compound & case & functional & remark & C_Q(⁷¹Ga) [MHz] & η$_{Q}$ \\
\hline
amorphous gallium-zinc oxide (5:1 Ga:Zn) & Ga atom (neighbours O at 1.82, 1.83, 1.86 and 1.88 Å; nearest metal Ga at 2.82 Å; 1.96 Å from the defect) at an O vacancy (charge +2; the missing O was bonded to 3 Ga; nearest metals Ga at 2.0 Å, Ga at 2.1 Å, Ga at 2.7 Å, Ga at 2.7 Å and Zn at 3.2 Å) & LAK on r2SCAN geometries & such values missed their lab check; a learned potential made the glass & -20.5 & 0.77 \\
amorphous gallium-zinc oxide (2:1 Ga:Zn) & Ga atom (with a share of the trapped electrons; neighbours O at 1.87, 1.89 and 1.94 Å; nearest metal Ga at 2.67 Å; 1.43 Å from the defect) at an O vacancy (charge 0; the missing O was bonded to 2 Ga and 1 Zn; nearest metals Ga at 1.4 Å, Ga at 1.7 Å, Zn at 2.1 Å, Ga at 3.5 Å and Ga at 3.8 Å) & r2SCAN meta-GGA & such values missed their lab check; a learned potential made the glass; the sign means little, as η is near 1 & -12.6 & 0.90 \\